DFT results

Q: What does PBEsol give for LiNaAl2Se4 (I-42m)?
A: The compression modulus is 40 GPa.

Task: estimate the PBEsol result for Cd2CaS3 (C2/m, no. 12) (on the lattice of CaMg2S3).
Answer: compression modulus 105 GPa

Q: What does PET-OMAD-S (machine-learned potential) give for Al2V3HfC2 (P3m1, no. 156)?
A: The compression modulus is 156 GPa.

Q: What does MACE-MPA-0 (machine-learned potential) give for IrCoSi4 (R-3m)?
A: The compression modulus is 177 GPa.

Q: What does PBEsol give for RuMoNb2 (P4/mmm, no. 123)?
A: The compression modulus is 246 GPa.

Task: estimate the SevenNet-0 (machine-learned potential) result for Bi4CaSrBa2Cu4 (C2/m, no. 12).
Answer: compression modulus 38 GPa

Q: What does SevenNet-0 (machine-learned potential) give for Co2Sn3 (P-3m1)?
A: The compression modulus is 112 GPa.

Task: estimate the PBEsol result for Rb2SiH5F (I4mm, no. 107).
Answer: compression modulus 19 GPa